First-principles data

CsAuO in I4/mmm, no. 139 by MACE-MPA-0 (machine-learned potential) → formation energy per atom -0.94 eV atom⁻¹